First-principles data

Crystal & Symmetry & Method & Result \\
\hline
MgMo2Se7 & P1 & r2SCAN+rVV10 & density 5.52 g/cm³; energy above competing phases 49 meV/atom; cohesive energy 3.98 eV/atom \\
TlH3Br4 & R-3c & r2SCAN+rVV10 & density 4.47 g/cm³; energy above competing phases 12 meV/atom; cohesive energy 2.34 eV/atom \\
In2WO3 & P21/c & HSE06 hybrid DFT & density 7.39 g/cm³ \\
Ni4PdPt & Pmm2 & r2SCAN meta-GGA & density 12.14 g/cm³; energy above competing phases 25 meV/atom; cohesive energy 4.77 eV/atom; states at Fermi level 1.24 per eV per atom \\
NiBSb2 & P-4m2 & r2SCAN+rVV10 & density 7.17 g/cm³; energy above competing phases 82 meV/atom; states at Fermi level 0.41 per eV per atom \\
LiFeSe2 & P42/mcm & r2SCAN+rVV10 & density 4.07 g/cm³; energy above competing phases 115 meV/atom; cohesive energy 3.64 eV/atom \\
NbVO4F2 & P1 & r2SCAN+rVV10 & density 4.04 g/cm³; energy above competing phases 14 meV/atom \\
Ge3MoSe6 & P1 & r2SCAN+rVV10 & density 5.17 g/cm³; energy above competing phases 21 meV/atom; cohesive energy 3.83 eV/atom \\
CoPdAs & P-62m & r2SCAN meta-GGA & density 9.94 g/cm³; energy above competing phases 85 meV/atom; cohesive energy 4.09 eV/atom; states at Fermi level 0.30 per eV per atom \\
ZnNiO2 & Fd-3m & r2SCAN+U & density 6.86 g/cm³; energy above competing phases 62 meV/atom \\
Al3Si4Sb3 & C2 & r2SCAN+rVV10 & density 3.66 g/cm³; energy above competing phases 127 meV/atom; cohesive energy 3.90 eV/atom \\
ScTeI7 & P-1 & r2SCAN+rVV10 & density 4.91 g/cm³; energy above competing phases 1 meV/atom; cohesive energy 2.59 eV/atom \\